DFT results

formula, symmetry, system, method, remark, result
SrBa2PbTeSe3, Pm, -, PET-OMAD-S (machine-learned potential), -, wavenumber of the lowest-lying optical phonon at the Brillouin zone centre (negative if imaginary) 23.11 cm^-1
Rb₂SeBr₆, Fm3̄m, lattice fixed to that of Rb₂SeCl₆, HSEsol, -, calculated band-gap energy 2.21 eV
Sr₂LaFeO₆ (strontium lanthanum iron oxide), Fm3̄m, -, LAK, not the ground state, net spin moment 0.30 μB/atom
CsBaBr₃ (cesium barium bromide), Pnma, -, GGA-PBEsol, -, hole effective mass (harmonic mean over directions) 1.495 mₑ; Voigt–Reuss–Hill shear modulus 6.22 GPa; VRH Young's modulus 16.35 GPa; Poisson's ratio (Hill) 0.314; vL (polycrystal) 2.326 km s⁻¹
Nb3Rh, Pm-3n, +1.5% biaxial strain in the (001) plane, r²SCAN, without LO-TO splitting, maximum zone-center phonon frequency (no LO-TO splitting) 299 cm^-1
InAl₂N₃ (indium aluminum nitride), P3̄m1, +1% [11̄00] uniaxial strain, PET-OMat-S (machine-learned potential), -, E(ε) − E(0) 1.012 meV atom⁻¹; longitudinal stress in uniaxial tension (+) or compression (−) 3.284 GPa
HfGaAl2, P4/mmm, -, GGA-PBEsol, -, elastic modulus C33 155.2 GPa; elastic modulus C44 63.33 GPa; direction-averaged Drude plasma frequency 7.315 eV; unscreened plasma energy in the basal plane 7.273 eV; intraband plasma frequency ωp (E ∥ c) 7.398 eV; mean ρ0 × λ over crystal directions 8.770 10⁻¹⁶ Ω m²
intermetallic Ca₂Co₃Au, R3̄m, -, WC, -, net spin moment 0.63 μB/atom